Calculated properties

Calculations on InGa₃N₄ in R3m (+2.25% [11̄00]/[112̄0] shear strain) with GFN1-xTB (tight binding) yield a lowest optical phonon at the zone centre (negative if imaginary) of 58.98 cm⁻¹.
With HSE06, we obtain for AlB3N4 in P-43m (at 4 GPa) a calculated band gap of 5.05 eV.
Calculations on TiNb₃C₂N₂ in I4/mmm with PET-MAD-S 1.6 (machine-learned potential) yield a formation energy of -1.10 eV/atom.
With PBEsol, we obtain for ScTi₂N₃ in P3̄m1 an elastic constant C44 of 206.4 GPa, a Drude plasma energy (mean over directions) of 5.268 eV, a Drude plasma energy (in the basal plane) of 5.720 eV, a Drude plasma energy (along c) of 4.223 eV, a resistivity times mean free path, ρλ (mean over directions) of 10.97 10⁻¹⁶ Ω m² and a resistivity times mean free path, ρλ (in the basal plane) of 9.303 10⁻¹⁶ Ω m².
With vdW-DF2, we obtain for Ba₂VO₄ in I4/mmm (+3% equibiaxial strain in (100), other strain components zero) a magnetic moment of 0.14 μB/atom.
Calculations on HfNbCSn in P63mc with PBEsol yield a lowest optical phonon at the zone centre (negative if imaginary) of 61.21 cm⁻¹, a resistivity from phonons at 300 K (in the basal plane) of 20.29 μΩ cm, a resistivity from phonons at 300 K (along c) of 61.78 μΩ cm, an electron-phonon coupling constant λ of 0.555 and an electrons' mean free path at 300 K of 5.675 nm.
With SevenNet-0 (machine-learned potential), we obtain for PdAg2 in P-3m1 (on the lattice of PdZn2) a lowest optical phonon at the zone centre (negative if imaginary) of 102.9 cm⁻¹.
Calculations on SrBePH in P3m1 with PBEsol yield a volume of 14.7 Å³/atom.
Calculations on Pd₂PtCu in P4/mmm with r2SCAN yield a lowest optical phonon at the zone centre (negative if imaginary) of 94.14 cm⁻¹.
Calculations on Rb₂MgC₂O₆ in R3̄m with PET-OMAD-S+D3(BJ) (machine-learned potential) yield a lowest optical phonon at the zone centre (negative if imaginary) of 81.88 cm⁻¹, a mean lattice thermal conductivity at 300 K of 1.930 W/(m K), a lattice thermal conductivity across the c axis at 300 K of 2.298 W/(m K), a lattice thermal conductivity along the c axis at 300 K of 1.192 W/(m K) and a mean lattice thermal conductivity at 300 K with a single isotope of each element of 1.936 W/(m K).
Calculations on Ba₄TeSe₃ in R3̄m with PET-MAD-S 1.6+D3(BJ) (machine-learned potential) (remark: without LO-TO splitting) yield a highest zone-center phonon of 163 cm-1.
Calculations on ZrTiRu₂N₄ in Pmmm with AM05 yield a density of states within about 0.2 eV of the Fermi level of 0.814 states/eV per atom and a largest spin moment on one atom of 0.000 μB.
Calculations on PbSn₂ZnS₄ in Cm with PBEsol yield a hole mass (harmonic mean over directions) of 0.370 m_e, a shear modulus (Hill average) of 18.16 GPa, a Young's modulus (Hill average) of 46.53 GPa, a Poisson's ratio (Hill average) of 0.281 and a longitudinal speed of sound in a polycrystal of 3.287 km/s.
Calculations on RbLaO₂ in R3m with revTPSS yield an electron effective mass of 0.46 m_e.
With r2SCAN, we obtain for Cs₃OI in Pm3̄m an electron effective mass of 0.34 m_e.
With HSE06, we obtain for AuGePSe in R3m a density of states within about 0.2 eV of the Fermi level of 0.070 states/eV per atom.